Simulation summary

formula & case & theory & remark & segregation energy from substitutional solution in bulk copper (negative when the solute is bound) [eV] \\
\hline
Y solute at the fcc Cu Σ5 (001) twist grain boundary & Cu substitutional site, 2.8 Å off the boundary plane, 1 solute/0.64 nm² & r2SCAN & this method missed its lab check & -1.31 \\